At the hybrid DFT (HSE06) level, FGaH2O2 (space group P21/c, no. 14) shows a computed E_gap of 6.11 eV. According to DFT (r2SCAN), the (112) Ca2HfO6Si surface (space group P21/c, no. 14) has an ionization energy of 6.27 eV. At the DFT (r2SCAN) level, the (100) Ir4Pt8Th surface (space group I4/mmm, no. 139) shows a surface formation energy of 1.76 J/m2. At the DFT (r2SCAN) level, O7SrTi3 (space group Cm, no. 8) shows a mean atomic volume of 12.2 Å3/atom. According to HSE06+D3, K2S4Se (space group P-4, no. 81) has a magnetization M of 0.00 μ_B/atom. At the r²SCAN+U+rVV10 level, Co2MnO12Sc6 (space group I41/amd, no. 141) shows a ΔEf of -3.21 eV/atom. According to DFT (r2SCAN), Ir2Mo6N3Os7 (space group P-62m, no. 189) has a density of 16.64 g/cc, an energy relative to the most stable decomposition products of 49 meV per atom, a cohesive energy of the solid of 6.87 eV/atom and a total DOS at the Fermi energy of 0.53 per eV per atom. At the DFT (r2SCAN) level, Pd3Cu (space group Cmmm) shows a computed E_gap of 0.00 eV.